Computed values

PW91 predicts that an In atom occupying a Si lattice site (In_Si) in willemite-II Si3N4 (I-43d, cubic) (on 1 of 12 sublattice sites) has a calculated largest gap near EF of 3.637 eV and a calculated ε(lowest unoccupied) − ε(highest occupied) of 0.000 eV. In the lab, undoped Si3N4 (amorphous) shows a band gap of 5.0 eV (stoichiometric). DFT (PBEsol) gives the (010) surface of HfZrS4 (P21/c) (9.4 Å film) an ionization potential of 6.4 eV.